DFT results

Within DFT-r2SCAN, tetragonal CaPd12Sn3 in P4/mmm, no. 123 is found to have a formation energy of -0.50 eV/atom.
Within DFT-r2SCAN, monoclinic Cu3Ag in C2/m, no. 12 is found to have a formation energy of 0.08 eV/atom.